Relaxed structures from a DFT study of these cases:
- N on O's site with added H near the interface of amorphous SiO2 on amorphous InGaZnO4
- N on O's site near the interface of amorphous SiO2 on amorphous InGaZnO4

They can include metastable forms and reference structures, such as a clean host or a free molecule. Learned potentials proposed many of the starting structures, and made any amorphous part.

A periodic cell (Ga20In20NO149Si35Zn20, charge +2, net moment 1 μB), relaxed in HSE06:
245
Lattice="11 0 0 0 11 0 0 0 26.3236" pbc="T T T"
Si 9.322 10.039 0.114
O 4.748 10.249 0.056
O 7.63 9.906 0.201
O 6.713 1.843 0.42
O 9.758 0.494 0.51
Zn 8.841 2.102 0.541
O 1.556 7.424 0.517
O 4.652 3.699 0.564
Zn 0.41 5.746 0.574
Ga 6.278 0.101 0.722
O 2.168 2.431 0.705
O 2.114 10.366 0.803
In 5.385 5.745 0.868
O 9.497 6.007 0.98
O 6.569 7.448 1.133
O 9.998 8.977 1.173
In 8.547 7.572 1.797
Zn 3.017 3.795 1.931
Ga 0.93 8.657 1.872
In 1.895 0.939 2.16
O 9.068 3.143 2.164
O 1.042 4.633 2.163
O 6.061 10.758 2.503
O 4.35 5.348 2.663
Zn 4.645 9.333 2.7
O 2.76 8.401 2.84
Ga 10.696 3.505 2.866
O 0.05 7.41 3.087
O 0.751 10.171 3.107
O 0.467 1.918 3.345
O 6.009 2.78 3.27
O 3.515 10.879 3.316
Zn 7.862 2.414 3.409
O 3.124 2.491 3.434
O 8.152 8.509 3.621
Zn 3.725 6.927 3.68
Ga 5.555 4.466 3.805
Zn 0.796 5.77 3.821
Zn 7.417 10.268 3.848
In 4.984 1.163 4.028
O 7.023 5.553 3.959
Ga 2.261 9.779 4.12
O 8.551 0.83 4.314
O 5.146 8.189 4.315
O 10.389 4.397 4.519
In 10.627 0.48 4.597
In 9.947 8.096 4.694
Zn 6.853 7.351 4.848
O 2.456 6.009 4.874
Ga 2.477 2.181 5.137
O 1.749 0.48 5.347
In 8.495 4.884 5.318
O 6.188 10.883 5.306
O 4.759 4.524 5.479
O 7.352 3.14 5.705
O 2.578 8.941 5.718
O 10.523 9.738 5.689
O 8.605 6.905 5.815
O 4.15 1.796 5.905
Zn 5.089 9.298 6.014
O 0.168 6.976 6.068
Ga 1.921 7.311 6.153
O 1.836 3.513 6.303
In 7.771 1.14 6.367
Ga 3.162 4.887 6.367
N 10.421 1.594 6.541
Zn 10.846 3.533 6.689
Ga 5.713 3.562 6.755
O 6.258 7.992 7.014
In 2.03 10.48 7.16
O 9.429 4.804 7.322
O 2.889 6.422 7.416
Ga 9.959 6.662 7.453
O 8.268 10.53 7.524
O 10.771 0.87 7.614
Ga 4.396 1.001 7.648
O 6.032 1.856 7.614
Zn 10.178 9.764 7.601
O 4.203 10.163 7.569
O 6.53 4.965 7.732
O 3.921 3.882 7.908
Ga 7.551 8.899 7.932
O 2.619 1.215 8.243
O 9.194 8.118 8.283
O 8.396 2.299 8.428
Zn 5.72 6.71 8.44
O 1.058 9.188 8.373
Ga 2.315 2.995 8.498
Ga 7.944 4.111 8.597
O 0.495 3.332 8.825
O 0.351 6.287 8.763
Zn 10.035 1.754 9.328
Ga 6.705 1.596 9.4
In 2.244 7.046 9.364
O 4.268 7.722 9.458
O 6.856 9.221 9.631
O 4.979 0.759 9.702
Ga 10.773 4.83 9.663
Zn 4.776 4.153 9.788
In 4.76 9.664 9.777
O 6.569 3.393 9.949
O 8.936 4.93 9.947
Zn 1.004 9.736 10.241
O 3.107 3.047 10.256
O 6.303 6.264 10.431
O 3.483 5.619 10.539
O 10.364 10.815 10.513
O 7.676 0.851 10.77
In 8.375 9.881 10.871
O 2.891 10.192 10.874
In 3.253 1.193 11.1
O 1.418 8.024 11.117
Ga 7.938 5.918 11.214
O 9.812 2.525 11.309
O 0.551 5.036 11.321
Ga 4.765 6.762 11.333
Zn 2.382 4.329 11.519
O 9.049 7.298 11.668
In 7.731 2.716 11.815
Ga 10.701 1.019 11.997
O 1.371 1.709 12.036
O 4.786 8.521 12.048
O 5.718 2.492 12.347
In 0.178 6.921 12.388
Zn 10.591 3.895 12.588
O 7.605 4.676 12.553
In 2.764 8.943 12.808
O 7.621 9.541 12.758
O 4.581 5.743 13.061
O 3.644 1.162 13.17
O 9.935 10.958 13.291
O 2.225 6.902 13.408
O 2.471 4.223 13.455
Zn 8.541 7.937 13.491
Ga 5.794 9.22 13.523
Si 5.172 1.564 13.585
O 5.967 0.144 13.68
O 10.275 5.507 13.66
O 10.44 8.377 13.718
O 1.373 10.166 13.713
Zn 7.927 0.193 13.838
O 8.274 2.095 13.933
In 5.987 4.282 13.905
Si 3.148 5.662 13.915
O 10.846 2.627 14.03
In 1.983 2.169 14.066
Si 10.863 9.871 14.139
O 6.736 7.822 14.378
O 4.127 9.227 14.523
O 5.222 2.587 14.801
Si 9.485 2.563 14.936
Si 9.789 5.476 15.205
O 8.697 6.67 15.425
O 9.117 4.034 15.485
O 6.387 5.379 15.508
O 3.463 5.649 15.487
Si 7.055 6.794 15.622
O 10.359 10.071 15.666
O 2.077 2.068 16.027
O 0.067 5.678 16.143
Si 4.081 9.722 16.094
O 9.745 1.567 16.165
O 5.407 10.617 16.279
O 7.908 10.817 16.432
O 2.768 10.569 16.459
Si 9.514 0.04 16.644
Si 3.625 5.133 17.028
O 6.668 7.481 17.018
O 4.423 3.754 17.073
O 4.227 8.493 17.11
Si 2.48 1.023 17.162
Si 6.529 0.205 17.26
O 6.33 1.798 17.414
O 2.124 4.974 17.626
Si 0.603 5.517 17.651
O 4.499 6.136 17.946
Si 5.284 7.533 17.87
O 3.806 1.433 18.007
Si 4.982 2.542 17.958
O 1.288 0.9 18.237
O 9.935 10.777 18.159
O 0.58 7.001 18.295
O 10.614 4.541 18.482
O 6.496 10.531 18.724
Si 10.928 0.705 19.057
O 10.088 2.068 19.264
O 5.767 8.084 19.316
O 5.372 3.099 19.428
O 2.614 8.099 19.619
Si 1.171 7.373 19.739
Si 10.348 3.575 19.751
Si 5.89 9.604 19.901
O 4.364 9.956 20.326
O 3.126 3.979 20.43
O 0.252 0.016 20.466
O 0.183 8.383 20.517
O 1.363 6.01 20.571
O 0.658 3.501 20.676
Si 4.705 3.843 20.678
O 9.119 4.111 20.682
O 5.245 5.359 20.874
Si 3.345 8.831 20.872
Si 1.783 4.551 21.086
O 6.751 9.76 21.247
Si 0.617 9.717 21.338
O 2.192 9.601 21.703
O 4.061 7.669 21.763
O 4.968 3.001 22.029
Si 5.005 6.399 22.083
Si 8.826 3.951 22.263
O 6.474 6.935 22.448
O 7.545 3.02 22.521
O 1.924 4.669 22.684
O 10.838 9.796 22.73
O 6.088 0.812 22.847
Si 6.768 10.349 22.771
O 8.902 8.017 22.872
Si 6.12 2.406 22.98
O 10.16 3.4 22.988
O 8.543 5.385 23.031
O 8.342 10.583 23.108
Si 7.855 6.857 23.23
O 4.359 5.551 23.337
Si 9.444 9.456 23.416
O 6.092 9.365 23.838
Si 2.919 5.011 23.886
O 5.794 2.836 24.515
Si 10.564 3.4 24.554
O 2.336 6.279 24.728
O 0.729 2.315 24.815
O 2.97 3.644 24.779
O 7.572 6.888 24.842
O 9.71 9.416 25.003
O 2.975 0.859 25.109
O 2.828 9.026 25.067
O 10.875 4.885 25.173
O 9.126 3.126 25.296
Si 2.243 2.312 25.403
In 8.696 5.218 25.604
In 6.155 8.411 25.598
Si 2.74 7.515 25.687
Si 3.15 10.417 25.877
Si 5.954 3.158 26.081
O 4.294 7.218 26.154
O 6.879 4.498 26.319

A periodic cell (Ga20In20NO149Si35Zn20, charge +1), relaxed in HSE06:
245
Lattice="11 0 0 0 11 0 0 0 26.3236" pbc="T T T"
O 4.774 10.272 0.008
Si 9.325 10.03 0.096
O 7.633 9.916 0.179
O 9.774 0.498 0.416
O 6.721 1.851 0.418
Zn 8.855 2.098 0.532
O 1.561 7.448 0.525
O 4.657 3.71 0.557
Zn 0.421 5.765 0.58
Ga 6.286 0.107 0.725
O 2.184 2.449 0.698
O 2.151 10.397 0.799
In 5.396 5.752 0.886
O 9.511 6.025 0.981
O 6.604 7.439 1.124
O 9.994 8.996 1.182
In 8.572 7.578 1.837
Zn 3.011 3.813 1.943
Ga 0.937 8.66 1.912
O 9.056 3.167 2.129
In 1.917 0.953 2.165
O 1.045 4.655 2.157
O 6.074 10.742 2.492
O 4.35 5.349 2.665
Ga 10.688 3.518 2.838
Zn 4.661 9.339 2.754
O 2.744 8.413 2.861
O 0.017 7.413 3.089
O 0.761 10.187 3.109
O 0.447 1.921 3.275
O 6.008 2.789 3.263
O 3.533 10.894 3.317
Zn 7.862 2.403 3.38
O 3.123 2.507 3.433
O 8.146 8.506 3.649
Zn 3.708 6.925 3.681
Ga 5.561 4.472 3.819
Zn 0.773 5.776 3.847
Zn 7.418 10.276 3.89
O 7.027 5.564 3.957
In 5.021 1.156 4.051
Ga 2.265 9.819 4.141
O 8.553 0.829 4.253
O 5.131 8.163 4.318
O 10.375 4.405 4.485
In 10.64 0.535 4.618
In 9.945 8.114 4.72
O 2.443 6.026 4.878
Zn 6.843 7.347 4.876
Ga 2.506 2.21 5.145
O 1.786 0.51 5.327
In 8.499 4.883 5.325
O 6.154 10.848 5.295
O 4.758 4.547 5.487
O 7.345 3.161 5.705
O 2.566 8.985 5.74
O 10.558 9.749 5.695
O 8.612 6.901 5.834
O 4.188 1.851 5.909
Zn 5.07 9.307 6.016
O 0.175 6.974 6.066
Ga 1.924 7.349 6.157
O 1.835 3.523 6.304
In 8.028 1.248 6.445
Ga 3.157 4.907 6.373
N 10.235 1.552 6.494
Zn 10.827 3.416 6.67
Ga 5.705 3.534 6.746
O 6.241 7.964 6.998
In 1.914 10.545 7.181
O 9.436 4.782 7.329
O 2.899 6.447 7.409
Ga 9.966 6.651 7.454
O 10.825 0.765 7.621
Ga 4.427 0.984 7.616
O 6.057 1.85 7.626
Zn 10.1 9.823 7.589
O 4.194 10.161 7.579
O 8.184 10.527 7.571
O 6.513 4.95 7.741
O 3.91 3.905 7.915
Ga 7.527 8.873 7.927
O 2.658 1.227 8.237
O 9.203 8.134 8.264
Zn 5.693 6.69 8.428
O 1.165 9.096 8.404
O 8.394 2.312 8.53
Ga 2.324 2.999 8.494
Ga 7.933 4.12 8.611
O 0.497 3.304 8.825
O 0.343 6.272 8.767
Zn 10.094 1.708 9.237
In 2.217 7.112 9.328
Ga 6.701 1.59 9.412
O 4.269 7.717 9.467
O 6.83 9.162 9.634
O 4.98 0.754 9.727
Ga 10.766 4.807 9.652
In 4.738 9.671 9.729
Zn 4.764 4.164 9.786
O 6.548 3.393 9.971
O 8.93 4.938 9.954
Zn 0.997 9.722 10.239
O 3.1 3.049 10.264
O 6.29 6.248 10.435
O 3.457 5.633 10.53
O 10.354 10.781 10.507
O 7.643 0.829 10.81
In 8.356 9.863 10.828
O 2.884 10.185 10.878
In 3.256 1.186 11.088
O 1.409 8.022 11.142
Ga 7.926 5.92 11.216
O 9.81 2.517 11.31
O 0.533 5.022 11.32
Ga 4.746 6.768 11.311
Zn 2.373 4.345 11.51
O 9.043 7.297 11.667
In 7.737 2.733 11.788
Ga 10.687 1.002 11.963
O 1.363 1.675 12.035
O 4.77 8.505 12.067
O 5.735 2.507 12.38
In 0.167 6.906 12.386
Zn 10.582 3.877 12.585
O 7.611 4.682 12.562
O 7.605 9.531 12.727
In 2.754 8.931 12.801
O 4.57 5.731 13.059
O 3.649 1.168 13.164
O 9.942 10.954 13.286
O 2.212 6.891 13.422
O 2.461 4.213 13.452
Zn 8.535 7.949 13.479
Ga 5.788 9.217 13.517
Si 5.172 1.564 13.598
O 5.965 0.141 13.689
Zn 7.928 0.21 13.728
O 10.267 5.494 13.662
O 10.431 8.37 13.721
O 1.377 10.15 13.738
O 8.278 2.096 13.928
In 5.979 4.272 13.893
Si 3.14 5.65 13.911
In 1.976 2.156 14.052
O 10.851 2.634 14.05
Si 10.86 9.863 14.139
O 6.747 7.835 14.39
O 4.126 9.229 14.529
O 5.211 2.58 14.82
Si 9.483 2.555 14.938
Si 9.783 5.463 15.205
O 8.696 6.656 15.441
O 9.111 4.024 15.498
O 6.374 5.382 15.494
O 3.454 5.638 15.488
Si 7.055 6.789 15.62
O 10.35 10.063 15.666
O 2.085 2.059 16.018
O 0.065 5.665 16.141
Si 4.082 9.721 16.095
O 9.735 1.559 16.171
O 5.402 10.623 16.293
O 2.767 10.561 16.474
O 7.907 10.797 16.474
Si 9.509 0.031 16.647
Si 3.623 5.131 17.026
O 6.669 7.465 17.026
O 4.427 3.756 17.082
O 4.231 8.491 17.111
Si 2.486 1.022 17.158
Si 6.528 0.204 17.27
O 6.337 1.8 17.421
O 2.124 4.968 17.632
Si 0.603 5.51 17.646
O 4.491 6.137 17.949
Si 5.284 7.53 17.87
O 3.811 1.432 18.006
Si 4.986 2.541 17.958
O 1.3 0.911 18.244
O 9.956 10.768 18.157
O 0.577 6.996 18.287
O 10.615 4.537 18.485
O 6.481 10.541 18.74
Si 10.94 0.701 19.055
O 10.096 2.062 19.268
O 5.763 8.085 19.318
O 5.371 3.09 19.433
O 2.61 8.106 19.61
Si 1.171 7.372 19.729
Si 10.351 3.57 19.752
Si 5.885 9.603 19.907
O 4.359 9.954 20.336
O 3.126 3.966 20.448
O 0.261 0.011 20.465
O 0.18 8.378 20.51
O 1.372 6.01 20.557
O 0.658 3.506 20.682
Si 4.707 3.832 20.684
O 9.117 4.099 20.677
O 5.243 5.351 20.87
Si 3.34 8.825 20.87
Si 1.784 4.555 21.092
O 6.75 9.76 21.249
Si 0.614 9.709 21.337
O 2.188 9.588 21.706
O 4.054 7.658 21.752
O 4.98 2.991 22.033
Si 5.006 6.395 22.077
Si 8.828 3.944 22.261
O 6.475 6.933 22.429
O 7.556 2.999 22.518
O 1.92 4.699 22.687
O 10.834 9.787 22.726
O 8.9 8.005 22.845
Si 6.77 10.338 22.777
O 6.092 0.803 22.864
Si 6.129 2.398 22.989
O 10.168 3.409 22.984
O 8.534 5.38 23.008
O 8.346 10.57 23.113
Si 7.853 6.85 23.218
O 4.363 5.554 23.333
Si 9.442 9.434 23.413
O 6.098 9.338 23.827
Si 2.92 5.029 23.891
O 5.806 2.843 24.516
Si 10.57 3.42 24.554
O 2.35 6.299 24.736
O 0.738 2.337 24.811
O 2.977 3.658 24.771
O 7.574 6.882 24.826
O 9.704 9.361 24.997
O 2.982 0.877 25.088
O 2.838 9.041 25.065
O 10.881 4.906 25.167
O 9.132 3.145 25.291
Si 2.252 2.327 25.401
In 8.7 5.231 25.622
In 6.17 8.419 25.611
Si 2.749 7.537 25.701
Si 3.17 10.439 25.867
Si 5.962 3.166 26.086
O 4.301 7.234 26.172
O 6.884 4.507 26.319

A periodic cell (Ga20In20NO149Si35Zn20, net moment 1 μB), relaxed in HSE06:
245
Lattice="11 0 0 0 11 0 0 0 26.3236" pbc="T T T"
Si 9.315 10.079 0.092
O 7.626 9.967 0.179
O 9.757 0.552 0.4
O 6.723 1.904 0.42
O 1.558 7.506 0.519
Zn 8.86 2.16 0.593
O 4.658 3.771 0.558
Zn 0.442 5.81 0.581
Ga 6.279 0.162 0.709
O 2.201 2.516 0.705
O 2.19 10.471 0.805
In 5.393 5.803 0.911
O 9.536 6.059 0.971
O 6.644 7.458 1.108
O 9.994 9.046 1.17
In 8.612 7.597 1.859
Ga 0.925 8.701 1.928
Zn 2.994 3.884 1.983
In 1.93 1.015 2.175
O 9.041 3.259 2.167
O 1.055 4.742 2.184
O 6.015 10.766 2.463
O 4.323 5.414 2.679
Zn 4.591 9.38 2.743
Ga 10.689 3.615 2.848
O 2.718 8.465 2.857
O 10.977 7.471 3.093
O 0.748 10.247 3.102
O 0.411 1.982 3.203
O 5.975 2.833 3.198
O 3.103 2.539 3.447
Zn 7.844 2.505 3.438
O 3.504 10.941 3.368
O 8.152 8.526 3.642
Ga 5.545 4.506 3.803
Zn 3.664 6.993 3.768
Zn 7.395 10.274 3.806
O 7.017 5.591 3.94
Zn 0.814 5.896 3.911
In 5.033 1.195 4.023
O 8.51 0.828 4.155
Ga 2.221 9.865 4.17
O 5.14 8.216 4.293
O 10.376 4.515 4.497
In 10.6 0.611 4.554
In 9.942 8.149 4.769
Zn 6.84 7.378 4.863
O 2.426 6.132 4.955
Ga 2.553 2.195 5.183
O 6.188 10.883 5.268
O 1.706 0.562 5.386
In 8.429 4.924 5.384
O 4.769 4.561 5.472
O 7.325 3.14 5.599
O 2.601 9.023 5.721
O 10.48 9.855 5.679
O 8.59 6.941 5.825
O 4.242 1.85 5.904
Zn 5.07 9.308 6.001
O 0.189 7.026 6.109
In 7.87 1.17 6.316
N 10.098 1.848 6.269
O 1.891 3.563 6.276
Zn 10.906 3.643 6.348
Ga 3.165 4.981 6.31
Ga 1.887 7.532 6.534
Ga 5.666 3.524 6.758
O 6.23 7.94 6.986
O 9.466 4.789 7.291
In 1.983 10.502 7.252
O 2.995 6.391 7.463
Ga 10.014 6.629 7.51
O 8.125 10.512 7.514
O 6.123 1.837 7.6
Zn 10.005 9.856 7.564
O 4.244 10.151 7.568
Ga 4.496 0.972 7.662
O 6.598 4.914 7.684
O 3.999 3.893 7.914
Ga 7.52 8.83 7.932
O 2.734 1.265 8.181
O 1.579 8.644 8.202
O 9.225 8.133 8.252
O 0.277 0.021 8.404
Zn 10.313 1.696 8.362
Zn 5.693 6.621 8.412
O 8.455 2.243 8.498
Ga 2.392 3.025 8.469
Ga 7.957 4.037 8.624
O 0.564 3.266 8.77
O 0.368 6.175 8.79
Ga 6.809 1.492 9.404
In 2.289 6.979 9.417
O 4.347 7.643 9.515
O 6.84 9.096 9.637
O 5.026 0.716 9.674
Ga 10.781 4.696 9.667
In 4.747 9.623 9.723
Zn 4.816 4.087 9.847
O 6.602 3.312 9.944
O 8.947 4.908 9.934
Zn 0.907 9.64 9.978
O 3.114 3.017 10.264
O 6.292 6.136 10.442
O 3.487 5.562 10.581
O 2.849 10.127 10.745
O 10.303 10.361 10.838
O 7.646 0.722 10.852
In 8.342 9.703 10.916
In 3.15 1.121 11.015
O 1.384 8 11.106
Ga 7.932 5.843 11.229
O 0.529 4.976 11.335
Ga 4.779 6.735 11.328
O 9.767 2.504 11.448
Zn 2.361 4.283 11.533
O 8.983 7.271 11.688
In 7.738 2.655 11.817
Ga 10.59 0.897 11.857
O 1.286 1.587 12.002
O 4.745 8.487 12.073
O 5.725 2.503 12.369
In 0.132 6.905 12.361
Zn 10.561 3.837 12.626
O 7.606 4.63 12.581
In 2.696 8.912 12.736
O 7.573 9.485 12.827
O 3.615 1.137 13.08
O 4.574 5.709 13.081
O 9.935 0.034 13.416
O 2.199 6.857 13.394
O 2.465 4.171 13.465
Zn 8.512 7.901 13.543
Ga 5.756 9.196 13.537
Si 5.125 1.541 13.556
O 5.933 0.133 13.676
O 10.247 5.495 13.664
O 10.406 8.38 13.711
Zn 7.913 0.202 13.765
O 1.374 10.124 13.764
In 5.97 4.225 13.899
Si 3.127 5.622 13.903
In 1.917 2.066 14.007
O 8.238 2.095 14.017
O 10.868 2.686 14.156
Si 10.842 9.871 14.156
O 6.667 7.771 14.419
O 4.089 9.22 14.524
O 5.127 2.545 14.792
Si 9.478 2.545 14.984
Si 9.766 5.449 15.204
O 8.664 6.64 15.424
O 9.1 4.021 15.547
O 6.365 5.311 15.525
O 3.428 5.639 15.491
Si 7.018 6.733 15.63
O 10.367 10.024 15.714
O 2.114 2 15.978
O 0.041 5.686 16.147
Si 4.069 9.692 16.088
O 9.733 1.544 16.221
O 5.389 10.599 16.29
O 2.757 10.511 16.52
O 7.903 10.778 16.478
Si 9.51 0.008 16.66
Si 3.6 5.122 17.02
Si 2.479 0.994 17.148
O 4.396 3.743 17.081
O 6.67 7.397 17.057
O 4.242 8.458 17.098
Si 6.517 0.193 17.253
O 6.315 1.789 17.41
O 2.102 4.966 17.636
Si 0.585 5.519 17.643
Si 4.963 2.527 17.948
Si 5.277 7.5 17.877
O 3.792 1.417 18.014
O 4.465 6.116 17.966
O 1.28 0.918 18.227
O 9.932 10.762 18.188
O 0.563 7.006 18.289
O 10.604 4.551 18.498
O 6.476 10.538 18.731
Si 10.93 0.705 19.053
O 10.097 2.071 19.287
O 5.747 8.082 19.322
O 5.352 3.085 19.425
O 2.6 8.123 19.599
Si 1.161 7.389 19.722
Si 10.35 3.58 19.761
Si 5.876 9.606 19.895
O 4.352 9.966 20.326
O 0.276 0.029 20.469
O 3.122 3.987 20.46
O 0.175 8.396 20.51
O 1.369 6.033 20.559
O 0.653 3.531 20.7
Si 4.705 3.839 20.677
O 9.112 4.105 20.688
O 5.254 5.354 20.864
Si 3.337 8.835 20.858
Si 1.781 4.581 21.099
O 6.737 9.777 21.24
Si 0.619 9.725 21.336
O 4.057 7.665 21.733
O 2.191 9.591 21.707
O 4.98 3.003 22.03
Si 5.016 6.409 22.061
Si 8.827 3.963 22.272
O 6.485 6.952 22.407
O 7.552 3.024 22.536
O 1.92 4.745 22.692
O 10.844 9.806 22.729
O 8.906 8.033 22.834
Si 6.773 10.359 22.765
O 6.092 0.823 22.872
Si 6.123 2.419 22.998
O 10.161 3.428 23.004
O 8.541 5.408 23.001
O 8.353 10.601 23.076
Si 7.857 6.878 23.207
O 4.372 5.583 23.326
Si 9.442 9.465 23.404
O 6.125 9.349 23.819
Si 2.925 5.081 23.892
O 5.794 2.872 24.521
Si 10.574 3.459 24.573
O 2.369 6.361 24.731
O 0.747 2.382 24.823
O 2.981 3.715 24.774
O 7.581 6.916 24.812
O 9.685 9.408 24.989
O 2.991 0.94 25.08
O 2.834 9.1 25.063
O 10.895 4.951 25.162
O 9.147 3.189 25.328
Si 2.262 2.385 25.412
In 8.702 5.274 25.627
In 6.189 8.457 25.619
Si 2.755 7.597 25.707
Si 3.182 10.5 25.856
Si 5.96 3.218 26.09
O 4.304 7.297 26.189
O 6.881 4.559 26.306
O 4.79 10.327 26.283

A periodic cell (Ga20In20NO149Si35Zn20, charge -1), relaxed in HSE06:
245
Lattice="11 0 0 0 11 0 0 0 26.3236" pbc="T T T"
Si 9.299 10.071 0.07
O 7.611 9.972 0.151
O 9.75 0.552 0.316
O 6.71 1.897 0.398
O 4.641 3.768 0.544
O 1.551 7.504 0.522
Zn 8.847 2.144 0.58
Zn 0.441 5.811 0.585
Ga 6.26 0.158 0.707
O 2.184 2.501 0.709
O 2.149 10.465 0.79
In 5.399 5.798 0.943
O 9.54 6.062 0.985
O 6.678 7.436 1.097
O 9.982 9.061 1.159
In 8.64 7.601 1.901
Ga 0.921 8.724 1.94
Zn 2.979 3.875 1.994
O 9.024 3.241 2.146
In 1.889 1.004 2.189
O 1.041 4.735 2.172
O 6.013 10.758 2.449
O 4.305 5.391 2.677
Ga 10.665 3.612 2.843
Zn 4.591 9.383 2.767
O 2.683 8.466 2.859
O 10.928 7.492 3.083
O 0.734 10.264 3.109
O 0.394 1.991 3.235
O 5.959 2.83 3.175
O 3.483 10.942 3.319
Zn 7.827 2.468 3.422
O 3.091 2.539 3.454
Zn 3.629 6.977 3.746
O 8.148 8.555 3.656
Ga 5.547 4.498 3.817
O 7.009 5.604 3.896
Zn 0.773 5.915 3.893
Zn 7.355 10.292 3.872
In 5.004 1.198 4.015
O 8.489 0.821 4.17
O 5.116 8.164 4.246
Ga 2.209 9.886 4.184
O 10.332 4.571 4.447
In 10.602 0.658 4.673
Zn 6.82 7.387 4.836
In 9.928 8.173 4.796
O 2.382 6.14 4.936
Ga 2.547 2.214 5.197
O 6.038 10.821 5.225
O 1.782 0.541 5.382
In 8.4 4.946 5.379
O 4.743 4.616 5.47
O 7.224 3.217 5.582
O 2.652 9.007 5.71
O 10.624 9.82 5.707
O 8.553 6.964 5.816
O 4.26 1.92 5.91
Zn 4.984 9.279 5.971
O 0.168 7.012 6.12
N 10.088 1.86 6.303
O 1.853 3.577 6.263
Zn 10.823 3.618 6.251
Ga 3.122 4.987 6.287
In 8.014 1.352 6.381
Ga 1.872 7.54 6.522
Ga 5.623 3.534 6.747
O 6.192 7.948 6.965
O 9.42 4.826 7.307
In 1.976 10.495 7.258
O 2.977 6.385 7.45
O 8.132 10.51 7.375
Ga 10.005 6.643 7.536
Ga 4.506 0.98 7.632
O 6.136 1.843 7.606
Zn 10.004 9.901 7.555
O 4.226 10.161 7.58
O 6.558 4.913 7.72
O 3.978 3.903 7.916
Ga 7.506 8.86 7.856
O 2.742 1.276 8.164
Zn 10.407 1.691 8.244
O 9.205 8.16 8.242
O 1.601 8.617 8.183
Zn 5.685 6.63 8.392
O 8.473 2.254 8.546
Ga 2.388 3.029 8.476
O 0.318 10.955 8.491
Ga 7.964 4.051 8.614
O 0.586 3.259 8.838
O 0.344 6.186 8.825
Ga 6.803 1.513 9.408
In 2.286 6.975 9.403
O 4.348 7.646 9.516
O 6.834 9.143 9.572
O 5.021 0.728 9.684
Ga 10.778 4.686 9.682
In 4.737 9.634 9.684
Zn 4.814 4.097 9.821
O 6.595 3.326 9.964
O 8.944 4.889 9.961
Zn 0.899 9.643 9.98
O 3.128 3.018 10.276
O 6.303 6.163 10.454
O 3.484 5.569 10.582
O 2.861 10.123 10.76
O 7.634 0.734 10.867
In 8.326 9.712 10.864
O 10.287 10.335 10.886
In 3.168 1.119 11.01
O 1.382 8.005 11.105
Ga 7.932 5.845 11.235
Ga 4.778 6.742 11.319
O 0.529 4.978 11.354
O 9.769 2.504 11.488
Zn 2.361 4.283 11.528
O 8.994 7.265 11.688
In 7.74 2.684 11.798
Ga 10.588 0.891 11.856
O 1.291 1.566 12.008
O 4.743 8.477 12.088
O 5.739 2.507 12.395
In 0.127 6.906 12.354
Zn 10.571 3.838 12.645
O 7.604 4.644 12.598
In 2.694 8.914 12.719
O 7.557 9.485 12.781
O 3.625 1.137 13.086
O 4.571 5.706 13.088
O 9.944 0.043 13.44
O 2.194 6.857 13.398
O 2.462 4.168 13.468
Zn 8.511 7.921 13.518
Ga 5.758 9.199 13.532
Si 5.132 1.541 13.572
O 5.94 0.132 13.694
Zn 7.92 0.216 13.675
O 10.241 5.497 13.674
O 10.4 8.378 13.718
O 1.378 10.109 13.781
In 5.965 4.225 13.901
Si 3.123 5.621 13.901
In 1.919 2.059 14
O 8.238 2.095 14.022
O 10.876 2.687 14.181
Si 10.842 9.866 14.164
O 6.699 7.795 14.431
O 4.097 9.219 14.531
O 5.126 2.544 14.81
Si 9.476 2.535 14.99
Si 9.764 5.44 15.211
O 6.354 5.329 15.522
O 3.418 5.639 15.494
O 8.672 6.63 15.46
O 9.099 4.012 15.559
Si 7.029 6.741 15.635
O 10.369 10.011 15.726
O 2.121 1.996 15.975
O 0.05 5.667 16.147
Si 4.072 9.69 16.09
O 9.725 1.533 16.231
O 5.387 10.6 16.308
O 2.759 10.506 16.527
O 7.905 10.757 16.523
Si 9.51 10.995 16.668
Si 3.601 5.123 17.018
Si 2.485 0.993 17.144
O 4.401 3.745 17.084
O 6.671 7.401 17.064
O 4.238 8.457 17.105
Si 6.518 0.189 17.269
O 6.323 1.788 17.419
O 2.108 4.962 17.647
Si 0.588 5.506 17.642
Si 4.968 2.527 17.945
Si 5.276 7.499 17.878
O 3.797 1.417 18.013
O 4.465 6.115 17.969
O 1.291 0.921 18.232
O 9.951 10.746 18.194
O 0.553 6.994 18.288
O 10.61 4.536 18.498
O 6.455 10.546 18.753
Si 10.943 0.695 19.052
O 10.103 2.056 19.288
O 5.739 8.08 19.328
O 5.348 3.082 19.425
O 2.586 8.113 19.601
Si 1.148 7.38 19.722
Si 10.352 3.565 19.76
Si 5.86 9.602 19.907
O 4.334 9.953 20.339
O 0.292 0.023 20.47
O 3.116 3.987 20.464
O 0.162 8.39 20.505
O 1.352 6.026 20.562
O 0.652 3.521 20.704
Si 4.699 3.83 20.679
O 9.106 4.083 20.674
O 5.254 5.342 20.869
Si 3.324 8.816 20.865
Si 1.774 4.577 21.106
Si 0.609 9.713 21.338
O 6.719 9.771 21.252
O 4.04 7.643 21.733
O 2.178 9.566 21.719
O 4.97 2.984 22.025
Si 5.007 6.394 22.068
Si 8.817 3.951 22.26
O 6.469 6.951 22.408
O 7.543 3.007 22.519
O 1.913 4.748 22.696
O 10.825 9.8 22.723
O 8.891 8.024 22.806
Si 6.759 10.349 22.779
O 6.08 0.813 22.887
Si 6.116 2.412 23
O 10.149 3.423 22.998
O 8.526 5.402 22.957
O 8.341 10.59 23.078
Si 7.85 6.865 23.195
O 4.366 5.563 23.327
Si 9.425 9.447 23.397
O 6.114 9.332 23.826
Si 2.918 5.069 23.903
O 5.79 2.887 24.512
Si 10.556 3.466 24.571
O 2.375 6.349 24.743
O 0.727 2.386 24.824
O 2.966 3.696 24.769
O 7.586 6.9 24.798
O 9.664 9.363 24.978
O 2.963 0.929 25.071
O 2.828 9.086 25.062
O 10.88 4.958 25.154
O 9.127 3.199 25.321
Si 2.241 2.373 25.418
In 6.193 8.445 25.633
In 8.691 5.278 25.659
Si 2.755 7.59 25.721
Si 3.16 10.492 25.858
Si 5.946 3.218 26.088
O 4.306 7.292 26.204
O 6.869 4.556 26.313
O 4.769 10.33 26.274
